Simulation summary

[PBEsol] LiYRhP (F-43m, no. 216): E_f = -0.80 eV atom⁻¹
[r2SCAN] Sc2HfNbO (P4/mmm, no. 123): E_f = -1.18 eV atom⁻¹
[SevenNet-l3i5 (machine-learned potential)] MgCa4O5 (I4/m, no. 87): E_f = -2.85 eV atom⁻¹
[PBEsol] MgIn2 (Cmmm, no. 65): E_f = -0.04 eV atom⁻¹
[optB88-vdW] RbCdSbBr5Cl (P1, no. 1) (remark: doubtful: it includes the strain energy of another functional's geometry): E_f = -1.27 eV atom⁻¹
[PBEsol] Cd2GeSe4 (I-4): E_f = -0.43 eV atom⁻¹
[r2SCAN] TiIrPdCu (F-43m, no. 216): E_f = -0.53 eV atom⁻¹
[r2SCAN] Ga3BP4 (R3m, no. 160): E_f = -0.33 eV atom⁻¹
[r2SCAN] Ba2SrRuO6 (R-3) (remark: not the ground state): E_f = -2.35 eV atom⁻¹
[PBEsol] Rb3AuI4 (Cmmm, no. 65): E_f = -1.17 eV atom⁻¹
[TM] BaAl2Sn2 (I4/mmm, no. 139): E_f = -0.33 eV atom⁻¹
[MACE-MPA-0 (machine-learned potential)] NaAlS2 (C2/c, no. 15): E_f = -1.20 eV atom⁻¹
[HSE06] Mg2ZnY2Mn (I4mm, no. 107): E_f = -0.11 eV atom⁻¹
[vdW-DF2] Ca2SrI6 (P-62m, no. 189): E_f = -1.88 eV atom⁻¹
[BEEF-vdW] ScLaInSn (F-43m, no. 216): E_f = -0.46 eV atom⁻¹
[rev-vdW-DF2] GaB3N2As2 (Imm2, no. 44): E_f = 0.17 eV atom⁻¹
[PBEsol] TiRuCu2 (P4/mmm, no. 123): E_f = -0.25 eV atom⁻¹
[r2SCAN] Au3In4 (Cmmm, no. 65): E_f = -0.20 eV atom⁻¹
[PBEsol] ordered Ga0.5Al0.25In0.25P (Amm2, no. 38): E_f = -0.38 eV atom⁻¹
[r2SCAN] L10 TaIr: E_f = -0.64 eV atom⁻¹
[PBEsol] fluorite-type PtSn2: E_f = -0.48 eV atom⁻¹
[HSE06] Co4CuAgAl2 (Cmmm, no. 65): E_f = -0.20 eV atom⁻¹
[PBEsol+D3] ZnAlB4 (Immm, no. 71): E_f = 0.06 eV atom⁻¹
[r2SCAN] La2ZnNiO6 (R-3, no. 148): E_f = -2.55 eV atom⁻¹
[LDA] WMo2Ta (P4/mmm, no. 123): E_f = -0.14 eV atom⁻¹
[MACE-MPA-0 (machine-learned potential)] Ba2BiNbO6 (C2/m, no. 12): E_f = -2.59 eV atom⁻¹
[HSE06] Mg6HfO8 (Fm-3m, no. 225): E_f = -2.85 eV atom⁻¹
[optB86b-vdW] ordered Ga0.2Al0.8As0.2Sb0.8 (R3m, no. 160) (remark: doubtful: it includes the strain energy of another functional's geometry): E_f = -0.17 eV atom⁻¹
[r2SCAN] HfO2 (hafnium(IV) oxide) (C2/m, no. 12) (remark: doubtful): E_f = -3.72 eV atom⁻¹ [lab value: HfO2 (monoclinic, P21/c): formation enthalpy = -1144.7 kJ/mol (298 K)]
[GAM] TiGeSi (Fdd2, no. 43): E_f = -0.76 eV atom⁻¹
[HSE06] Ti2PtAl3 (R-3m, no. 166): E_f = -0.73 eV atom⁻¹
[HSE06] Au2AgZn (P4/mmm, no. 123): E_f = -0.17 eV atom⁻¹